{"formula": "gaseous P(SiMe3)Cl2⁻", "case": "doublet, anion of: dichloro(trimethylsilyl)phosphine", "xc": "ωB97X-D3(BJ)", "internuclear separation R(P–Si) [Å]": 2.249, "P(center)–Cl(ligand) distance [Å]": 2.357, "chlorine–phosphorus–chlorine angle [degrees]": 152, "θ(Cl–P–Si) [degrees]": 88}
{"formula": "VN", "sg": "P-6m2, #187", "case": "osmium impurity atoms dissolved, rich limits set by the pure elements or spontaneous vacancies, ignoring other compounds", "xc": "RPBE on r²SCAN geometries", "remark": "the same calculation in r2SCAN missed its lab check; this route is in doubt", "equilibrium activation energy for diffusion by the N vacancy mechanism, relative to its most stable site (V-rich limit) [eV]": 7.15, "equilibrium Ea for N-vacancy-assisted diffusion from the ground-state site, N-rich [eV]": 12.99}
{"formula": "Cu2O(111) (clean surface)", "case": "C atom (in CH3; bonded to 3 H, and to O of the surface; one of 2 alike) of reacted AlMe3 (split into CH3Al (on O), CH3 (on O) and CH3CuO (with CuO from the slab, with no bond to the surface)), coverage 0.81 per nm²", "xc": "PBEsol ΔSCF on r²SCAN+rVV10 geometries", "remark": "its lab check passed, but had no case like this; another termination may be more stable; the surface is metastable, as it has a lower form; includes a rearrangement of the slab; other products may be lower; less sure, as electrons probably drifted into a level that the hole pulls down", "C 1s core-level binding energy (CLBE, from the surface's pre-adsorption vacuum level, aligned to one measured peak) [eV]": 291.12}
{"formula": "surface reaction CH2CH(CH2)NC(CH2)NC(CH2)CH2(a) → CH2C(CH2)NC(CH2)N(a) + CH2CHCH2(a) on NiSi(010) terminated by both Ni and Si atoms (cell with b < a < c)", "xc": "rev-vdW-DF2", "remark": "not checked against measurements; the surface itself rearranges", "reaction energy E_rxn, non-interacting separate adsorbates [eV]": 0.18}
{"formula": "GaP", "case": "nickel substituting for gallium, net spin 2 μB at charge -1 and 1 μB at charge -2", "xc": "DD-r²SCAN", "ε(2-/-) − Ev [eV]": 1.71, "Ec − ε(2-/-) [eV]": 0.64, "experiment": "GaP (F-43m): defect level above the valence band 1.55 eV (for Ni, double acceptor (-/=)), defect level below the conduction band 0.82 eV (for Ni, second acceptor, substitutional, DLTS and transient capacitance)"}
{"formula": "interstitially incorporated O2 molecule in amorphous indium-zinc oxide (In:Zn molar ratio of 1:2)", "case": "at a site beside a void where it rests at charge 0 as a triplet O2 molecule, with O bonded to Zn at 2.25 Å, Zn at 2.41 Å, and O bonded to no metal", "xc": "HSE06", "remark": "a learned potential made the glass; not checked against measurements, and a related check on crystals missed; one site in one model; includes a lasting rearrangement of the glass", "Ec − ε(2-/-) [eV]": 0.49}
{"formula": "Pt(111)/w-AlN(0001)/Pt(111) capacitor in short circuit", "case": "8 cation planes thick, fcc Pt strained to fit the film, single domain, with 1/3 O added for each outermost cation at its top interface, at the bottom electrode", "xc": "r²SCAN+rVV10", "remark": "this method missed its lab check; an electrode reconstructed; an interface reacted; includes any change in the interface's bonding", "switching-induced shift of the electron injection barrier (P away from minus toward the electrode) [eV]": -0.02, "λ_eff of the electrode/film interface [Å]": -0.001}
{"formula": "gaseous BFBr", "case": "name: bromofluoroboron", "xc": "G0W0@ωB97X-D3(BJ)//ωB97X-D3(BJ)", "remark": "not checked against measurements", "IE of occupied level 7, numbered from the top with degenerate levels merged [eV]": 17.5, "IE of occupied level 8, numbered from the top with degenerate levels merged [eV]": 17.8, "IE of occupied level 9, numbered from the top with degenerate levels merged [eV]": 20.2, "IE of occupied level 10, numbered from the top with degenerate levels merged [eV]": 25.2, "IE of occupied level 11, numbered from the top with degenerate levels merged [eV]": 39.0}
{"formula": "ZrSiO4", "sg": "I41/amd", "case": "F on O's site next to P on Si's site, charge -1, spin 1/2, about C1 symmetry, nucleus: Zr with 7 O at 2.14 to 2.33 Å and 1 F at 2.18 Å, with the most spin", "xc": "HSE06", "remark": "hardly checked against measurements for such a metal; this charge is never the stable one; the orbital term is left out, and may be large; the isotropic part lacks core polarization", "b(⁹¹Zr) (axial hf coupling, A∥ = a + 2b) [MHz]": 11.9}
{"formula": "initially bare tetragonal SrTiO3(001), SrO-ended, after adsorbing 9.9 HCl per nm²", "case": "1.21 nm² cell", "xc": "r²SCAN+rVV10", "remark": "a rebuilt layer, which a real surface needn't reach", "initial mean Bader charge of surface Sr later bonded to 3 added Cl [e]": 1.61, "mean net atomic charge (Bader) after modification, surface Sr with 3 added Cl neighbours [e]": 1.67, "initial mean bond distance to back-bonded O neighbours, intact bonds, for surface Sr that takes up 3 added Cl [Å]": 2.699, "mean bond distance from surface Sr carrying 3 added Cl to its back-bonded O neighbours, intact bonds, after modification [Å]": 2.718}
{"formula": "baddeleyite-type HfO2", "case": "fluorine–tin complex (F_O–Sn_Hf), charge 0, spin 1/2, on the O site with 3 Hf at a mean 2.08 Å, about C1 symmetry, nucleus: O with 2 Hf at 2.04 to 2.06 Å and 1 Sn at 2.15 Å, 2.15 Å from the atom with the most spin", "xc": "PBEsol on HSE06 geometries", "remark": "this charge is never the stable one", "isotropic ¹⁷O hyperfine constant A_iso [MHz]": -30.1, "electron–nuclear dipolar coupling constant T for ¹⁷O (A∥ = A_iso + 2T) [MHz]": -8.59, "¹⁷O quadrupole coupling constant [MHz]": 1.21, "N↑ − N↓ in the atom's Voronoi cell [electrons]": 0.059}
{"formula": "corundum (Al2O3)", "case": "cobalt interstitial, charge 0, spin 1/2, about C1 symmetry, nucleus: Al with 5 O at 1.81 to 2.22 Å and 1 Co at 2.07 Å, 2.07 Å from the atom with the most spin", "xc": "DD-PBE0 on HSE06 geometries", "remark": "this charge is never the stable one; the isotropic part lacks core polarization", "a_iso(²⁷Al) [MHz]": -468, "²⁷Al dipolar hyperfine coupling b (A∥ = a_iso + 2b) [MHz]": -12.2}
{"formula": "amorphous In-Ga oxide (In:Ga = 1:5)", "case": "O atom (bonded to 3 Ga; 3.44 Å from the defect) at an O vacancy (charge +2; the missing O was bonded to 2 In and 2 Ga; nearest metals Ga at 1.7 Å, Ga at 2.2 Å, In at 2.5 Å, In at 2.9 Å and Ga at 3.1 Å)", "xc": "LAK on r²SCAN geometries", "remark": "such values missed their lab check; a learned potential made the glass; includes a lasting rearrangement of the glass", "nuclear quadrupole coupling constant C_Q of ¹⁷O [MHz]": 5.68}
{"formula": "the reaction AlHI* → AlI* + H* on Al-terminated γ-TiAl(110)", "xc": "harmonic transition-state theory on optB88-vdW//rev-vdW-DF2", "remark": "the same calculation in rev-vdW-DF2 missed its lab check on barriers; no saddle, as the path falls straight to the products", "log10(k1/s⁻¹), forward step, T = 200 °C": 10.9, "log10(k1/s⁻¹), forward step, T = 300 °C": 11.2, "log10(k1/s⁻¹), forward step, T = 400 °C": 11.3, "log10(k_rev/s⁻¹) at 300 °C, per site at unit coverages": 6.9}
{"formula": "monoclinic ZrO2", "case": "magnesium–niobium complex (Mg_Zr–Nb_Zr), charge -1, atom: O with 1 Nb at 1.85 Å, 1 Mg at 2.11 Å and 1 Zr at 2.22 Å, 1.9 Å from the defect", "xc": "r²SCAN", "QTAIM atomic charge of O in the ground state [e]": -1.19, "Δq_Bader(O) relative to the pristine bulk [e]": 0.11}
{"formula": "amorphous In2O3", "case": "O atom (bonded to 4 In; 3.77 Å from the defect) at an O vacancy holding two H (charge +2; as one H on metal and a hydroxyl; the missing O was bonded to 4 In; nearest metals In at 2.1 Å, In at 2.1 Å, In at 2.4 Å, In at 2.6 Å and In at 3.5 Å)", "xc": "r²SCAN", "remark": "such values missed their lab check; a learned potential made the glass", "nuclear quadrupole coupling constant C_Q of ¹⁷O [MHz]": 5.19, "EFG asymmetry parameter η": 0.62}
{"formula": "OH-terminated α-cristobalite SiO2(101) with 4.9 single Si-OH groups per nm²", "case": "band of the O-H stretch of weakly hydrogen-bonded OH bonded to Si (one mode per cell) at the reacting site before the step O-MoCl4* + SiH4 → O-MoHCl3* + SiH3Cl (earlier: MoCl5 binds at O-H and loses Cl as HCl), 1.6 nm² cell", "xc": "r²SCAN+rVV10", "remark": "such values missed their lab check in r2SCAN+rVV10", "harmonic frequency [cm^-1]": 3677, "ν̃_harm with H replaced by ²H [cm^-1]": 2678}
{"formula": "beta-Si3N4", "case": "boron–magnesium complex (B_Si–Mg_Si), charge -2, spin 1/2, about Cs symmetry, nucleus: Si with 4 N at 1.72 to 1.74 Å, 1.74 Å from the atom with the most spin", "xc": "DD-PBE0 on HSE06 geometries", "N↑ − N↓ in the atom's Voronoi cell [electrons]": 0.014}
{"formula": "amorphous InGaO_x (In/Ga = 1/1)", "case": "O atom (bonded to 1 In and 2 Ga; 3.20 Å from the defect) at an O vacancy (charge +2; the missing O was bonded to 2 In and 1 Ga; nearest metals In at 2.1 Å, In at 2.7 Å, Ga at 3.0 Å, Ga at 3.0 Å and Ga at 3.2 Å)", "xc": "r²SCAN", "remark": "such values missed their lab check; a learned potential made the glass; includes a lasting rearrangement of the glass; the sign means little, as η is near 1", "nuclear quadrupole coupling constant C_Q of ¹⁷O [MHz]": 4.81, "EFG asymmetry parameter η": 0.92}
{"formula": "amorphous In-Ga-Zn-O (In:Ga:Zn = 2:3:1)", "case": "In atom (bonded to 5 O and 1 H; to 7 O without the defect; 1.92 Å from the defect) at an O vacancy holding one H (charge +1; as H on metal; the missing O was bonded to 2 In and 2 Ga; nearest metals In at 2.1 Å, Ga at 2.2 Å, Ga at 2.4 Å, In at 2.5 Å and Zn at 2.9 Å)", "xc": "r²SCAN", "remark": "not checked against measurements; a learned potential made the glass; without the cell's charged background, about 0.2 eV higher per unit of positive charge; with the core hole its sign may differ", "ΔEB(In 1s, initial state) with respect to the pristine-film In average [eV]": 0.35, "In 1s binding energy shift without final-state effects, relative to the same atom in the absence of the defect [eV]": 0.45}
{"formula": "Ag on the Al site at the Σ3 (111)[1-10] symmetric tilt grain boundary of CsCl-type NiAl", "case": "7.04 solute atoms per nm²", "xc": "LAK + Landauer transport", "remark": "the same calculation in r2SCAN missed its lab check on pure metals' clean boundaries; may not be converged", "ΔRA relative to the clean boundary [fΩ m²]": 0.132, "AR [fΩ m²]": 0.850, "average electron reflection coefficient [%]": 47.8, "Landauer–Büttiker conductance per unit area [×10¹⁵ S/m²]": 0.5625}
{"formula": "4H-SiC", "case": "carbon–gallium complex (C_Si–Ga_Si), 4H polytype, charge 0, spin 1/2, on the hexagonal site of Si and the quasi-cubic site of Si, about Cs symmetry, nucleus: Ga with 4 C at 1.97 to 2.20 Å, part of the defect, 2.2 Å from the atom with the most spin", "xc": "DD-PBE0 on HSE06 geometries", "remark": "the isotropic part lacks core polarization", "isotropic hyperfine parameter a(⁶⁹Ga) [MHz]": -145, "Ga-69 dipolar hyperfine constant A_dip (A∥ = A_iso + 2A_dip) [MHz]": 31.6}
{"formula": "WC", "sg": "P-6m2, #187", "case": "iron substituting for carbon, rich limits set by the pure elements or spontaneous vacancies, ignoring other compounds", "xc": "r²SCAN", "remark": "not checked against measurements", "defect formation energy of dissolved Fe, W-rich chemical potentials, bulk Fe reference [eV]": 6.34, "defect formation energy of dissolved Fe, C-rich chemical potentials, bulk Fe reference [eV]": 6.80}
{"formula": "rhombohedral LaAlO3", "sg": "R-3c, #167", "case": "cobalt substituting for aluminum, net spin 0 μB at charge 0 and 1 μB at charge -1, in a metastable form at charge -1", "xc": "HSE06", "remark": "a lower electronic state was found; such values missed their lab check", "full width at half maximum of the emission band at 0 K for electron capture at charge 0 [eV]": 0.65, "PL band width W(0 K) for hole capture by the -1 state [eV]": 0.61}
{"formula": "CuAu-I ordered In0.5Ga0.5As", "case": "palladium substituting for gallium, In and Ga in alternate (001) planes (the real alloy is mostly random), charge -1, atom: Ga with 4 As at 2.42 to 2.49 Å, 4.3 Å from the defect", "xc": "r²SCAN ΔSCF", "remark": "such values missed their lab check, which had only other elements; one k-point can split like atoms by about 0.3 eV", "Ga 2p binding energy shift with respect to the pristine bulk [eV]": -0.40, "initial-state contribution to the Ga 2p core-level shift relative to the perfect crystal [eV]": -0.35, "final-state term of the Ga 2p CLS (referenced to the defect-free bulk) [eV]": -0.05}
{"formula": "ordered In0.25Al0.75As", "sg": "P-43m, #215", "case": "copper interstitial, an ordered alloy", "xc": "HSE06", "remark": "a lower state may be missing; a charge may not be stable; this method missed its lab check", "lowest value of q among the stable charge states [e]": -1}
{"formula": "the aqueous conversion of [Ru(C2O4)2(H2O)2]²⁻ (octahedral, singlet, ligand bound by 4 carboxyl O) to [Ru(C2O4)2(H2O)3]²⁻ (octahedral, singlet, ligand bound by 3 carboxyl O)", "case": "balanced by liquid water; ligand, in any protonation state: oxalate", "xc": "PBE0-D3(BJ)/SMD//B3LYP-D4 with no outer waters", "remark": "not checked against measurements", "ΔG°(25 °C) [kJ/mol]": 26.1}
{"formula": "protonolysis reaction GaF3(g) + CH3SH(g) → Ga(CH3S)F2(g) + HF(g)", "xc": "transition-state theory with Eckart tunneling on PBE0-D3(BJ)//ωB97X-D3(BJ)", "remark": "the same calculation in ωB97M-V missed its lab check on rates; overstated, as the saddle lies below the reactants", "log10 of the high-pressure-limit rate constant (cm³ molecule⁻¹ s⁻¹) at 100 °C": -9.4, "log10 of the high-pressure-limit rate constant (cm³ molecule⁻¹ s⁻¹) at 200 °C": -9.4, "log10 of the high-pressure-limit rate constant (cm³ molecule⁻¹ s⁻¹) at 300 °C": -9.5, "log10 of the high-pressure-limit rate constant (cm³ molecule⁻¹ s⁻¹) at 400 °C": -9.9}
{"formula": "amorphous In-Ga-Zn oxide (In:Ga:Zn = 3:1:1)", "case": "O atom (bonded to 3 In and 1 Zn; 2.70 Å from the defect) at an O vacancy holding one H (charge -1; as H on metal; the missing O was bonded to 2 In, 1 Ga and 1 Zn; nearest metals Zn at 2.0 Å, Ga at 2.1 Å, In at 2.3 Å, In at 2.5 Å and In at 3.2 Å)", "xc": "r²SCAN", "remark": "not checked against measurements; a learned potential made the glass; it may ionize in a larger cell; metals trap two of the electrons, and in HSE06 such forms are almost never as stable as charge +1; without the cell's charged background, about 0.2 eV higher per unit of positive charge; with the core hole its sign may differ", "ΔEB(O 1s, initial state) with respect to the pristine-film O average [eV]": -0.07, "O 1s binding energy shift without final-state effects, relative to the same atom in the absence of the defect [eV]": -0.13}
{"formula": "amorphous Ga-Zn oxide (Ga:Zn = 2:1)", "case": "Zn atom (bonded to 4 O; 3.43 Å from the defect) at an O vacancy (charge 0; the missing O was bonded to 3 Ga; nearest metals Ga at 1.3 Å, Ga at 1.8 Å, Ga at 2.9 Å, Zn at 3.4 Å and Ga at 3.5 Å)", "xc": "r²SCAN", "remark": "such values missed their lab check; a learned potential made the glass; includes a lasting rearrangement of the glass", "C_Q (e²qQ/h) of ⁶⁷Zn [MHz]": 28.0, "EFG asymmetry parameter η": 0.84}
{"formula": "diamond cubic Si", "sg": "Fd-3m", "case": "Zn on Si's site next to interstitial Si, net spin 1 μB at charge +1 and 0 μB at charge 0", "xc": "DD-r²SCAN", "remark": "it has rearranged away from the named sites; such values missed their lab check", "vertical emission energy for recombination of a conduction band electron with the defect in charge state +1 [eV]": 0.47, "E_opt (vertical), electron photoionization to the conduction band from charge 0 [eV]": 0.49, "vertical PL energy, valence band hole captured by the defect at q = 0 [eV]": 0.65, "vertical photoionisation energy for hole release from charge state +1 [eV]": 0.67}
{"formula": "8-formula-unit PbTiO3 perovskite supercell with 4 Zr substituted for Ti", "case": "one quasi-random cell, stress-free, space group Cc, pseudocubic axes a ≤ b ≤ c", "xc": "LDA", "remark": "not checked against measurements; the cell is polar, so this may be a frozen ferroelectric's response; includes local shifts around the defects", "ionic dipole moment per unit volume from formal charges [μC/cm2]": 43.4}